DFT results

crystal & symmetry & case & method & remark & result \\
\hline
added Zn atom in organosilicate glass (SiCOH), methyl-to-silicon ratio 2:3 & - & averaged over the lowest-energy site in each cell & r2SCAN & not checked against measurements; the glass is a bond-switching model & (0/2+) charge transition level above the VBM 2.08 eV \\
sapphire (Al2O3) & - & substitutional Hf impurity at the Al site, spin state with total moment 1 μB for defect charge 0 and 0 μB for defect charge -1 & DD-r2SCAN & - & (-/0) charge transition level above the VBM 8.71 eV; (-/0) charge transition level below the CBM 1.44 eV \\
molybdenite (MoS2) & P6_3/mmc & substitutional Co impurity at the Mo site & DD-RSH-CAM & less sure for a partly filled d or f shell; this method missed its lab check & (-/0) charge transition level above the VBM 0.36 eV; (-/0) charge transition level below the CBM 1.11 eV; (2-/-) charge transition level above the VBM 0.90 eV; (2-/-) charge transition level below the CBM 0.56 eV \\
zinc-blende SiC & - & substitutional Mn impurity at the Si site, most favourable atomic arrangement for each defect charge & HSE06 & not checked against measurements & (-/0) charge transition level above the VBM 1.63 eV; pressure derivative of the (0/-1) level position above the valence-band maximum 13 meV/GPa; pressure coefficient of E_C − ε(0/-1) -15 meV/GPa \\